rVV10 gives C4H2N2Te4 (space group P21/c) (pressurized to 4.5 GPa) a mean atomic volume of 15.9 Å^3/atom.